Simulation summary

Calculations on Ga2CuTi3 [Cmmm] with DFT (r2SCAN) yield a total magnetic moment per atom of 0.00 Bohr magnetons per atom. Calculations on AlV [Cmmm] with DFT (r2SCAN) yield a total magnetic moment per atom of 0.00 Bohr magnetons per atom.